First-principles data

[HSE06 on r2SCAN geometries] Al-doped 4H-SiC (P6₃mc, 1.3×10²¹ cm⁻³, 2.78% of C sites substituted), neutral dopant in a periodic supercell, quasi-cubic site with 4 Si neighbors, undoped r2SCAN lattice parameters, 3m site symmetry, without SOC (remark: not checked against measurements; another form is close in energy, and other methods may prefer it): calculated mean energy of the second-lowest minority-spin impurity band in the gap (above the valence band edge) = 1.53 eV, calculated bottom of the second-lowest minority-spin impurity band in the gap (above the valence band edge) = 1.25 eV, calculated top of the second-lowest minority-spin impurity band in the gap (above the valence band edge) = 2.35 eV, filling of the second-lowest minority-spin impurity band in the gap = 75 %, share on Al of the second-lowest minority-spin impurity band in the gap = 21 %, share on Al's neighbors of the second-lowest minority-spin impurity band in the gap = 31 %
[HSE06 on r2SCAN geometries] Al-substituted 3C-SiC (F-43m) at a doping level of 1.5×10²¹ atoms/cm³ (3.12% of C lattice positions), periodic neutral impurities, r2SCAN lattice of the undoped host, spin-orbit coupling neglected (remark: not checked against measurements; the valence band edge is ill-defined): calculated mean energy of the second-lowest minority-spin impurity band in the gap (above the valence band edge) = 1.62 eV, calculated bottom of the second-lowest minority-spin impurity band in the gap (above the valence band edge) = 1.47 eV, calculated top of the second-lowest minority-spin impurity band in the gap (above the valence band edge) = 1.76 eV, filling of the second-lowest minority-spin impurity band in the gap = 50 %, share on Al of the second-lowest minority-spin impurity band in the gap = 20 %, share on Al's neighbors of the second-lowest minority-spin impurity band in the gap = 31 %